{"formula": "orthorhombic MnGaAl", "sg": "Amm2, No. 38", "case": "Fe_{Mn}, substitution level 1/12", "xc": "r2SCAN", "lattice constant a [Å]": 4.302, "lattice constant b [Å]": 5.248, "lattice constant c [Å]": 8.601, "mean distance from the doped site to its 10 nearest neighbours [Å]": 2.531, "change in volume per atom [%]": -0.341}
{"formula": "post-perovskite MgGeO3", "sg": "Cmcm", "case": "Sr substituting for Mg, 1 in 6", "xc": "LAK", "remark": "doubtful: it includes the strain energy of another functional's geometry", "substitution energy [eV]": 0.92}
{"formula": "tetragonal CeCoSb₂", "sg": "P4/nmm, No. 129", "xc": "PBEsol", "lattice constant a [Å]": 4.315, "lattice constant c [Å]": 9.361, "density [g/cm³]": 8.434, "mean distance to the nearest neighbour [Å]": 2.803, "shortest distance between two atoms [Å]": 2.548}
{"formula": "Nb2RhCo2", "sg": "P4/mbm", "case": "(100) surface, 6.7 Å film", "xc": "HSEsol", "calculated band gap [eV]": 0.00}
{"formula": "(001)-oriented monoclinic LiPoO₂Br surface", "sg": "P2₁/m, No. 11", "case": "7.2 Å thin film", "xc": "HISS", "calculated band gap [eV]": 3.14}
{"formula": "(100)-oriented tetragonal TaCo₃ surface", "sg": "I4/mmm, No. 139", "case": "3.6 Å thin film", "xc": "HSE12s", "density of states within about 0.2 eV of the Fermi level [states/eV per atom]": 0.327, "spin polarisation near the Fermi level [%]": 5.94, "largest spin moment on one atom [μB]": 1.918}
{"formula": "Y8ZnAl2", "sg": "C2/m", "xc": "PBEsol+SOC", "calculated band gap [eV]": 0.00}
{"formula": "(110)-oriented LiVSi₂O₆ pyroxene surface", "case": "12.5 Å thin film", "xc": "HSE06", "mean distance to the nearest neighbour [Å]": 1.681, "distance between the film's outermost nuclei [Å]": 12.29, "shortest distance between two atoms [Å]": 1.594}